## AgMgCsS2 (space group Cmme, orthorhombic)
PBEsol results
minimum optical phonon frequency ω_min at the Γ point (imaginary modes negative): 29.41 cm-1
ε∞ (isotropic average): 4.703
n_avg (long-wavelength limit, mean over directions): 2.169

## Mn2BaPAs (space group I4mm, tetragonal)
r2SCAN results
remark: doubtful
atomic volume: 19.8 Å³/atom

## pyrite-type magnesium peroxide, -1.5% biaxial strain in the (001) plane
r2SCAN results
strain energy Es: 4.142 meV/atom
mean in-plane stress σ∥ (positive = tensile): -4.821 GPa

## Zn2PbCs2Se4 (space group C2/m, monoclinic)
PBEsol results
mean first-shell distance ⟨R⟩ for the Se site: 2.508 angstrom